Calculated properties

We ran DFT-PBEsol on neutral antisite aluminum on the copper sublattice (next to 3 Ag and 9 Cu) in trigonal Ag3 Al3 Cu2 [P3m1] (cell size N_atoms = 32) and found that its density of states within about 0.4 eV of the Fermi energy is 0.310 states/eV per atom.
When substitutional nitrogen on the oxygen site in rhombohedral Nb1 O1 Zr3 [R-3m] (substituted fraction x = 1/7) is calculated with r2SCAN+D3(BJ)-ATM, the density of states within about 0.4 eV of the Fermi energy is 0.694 states/eV per atom.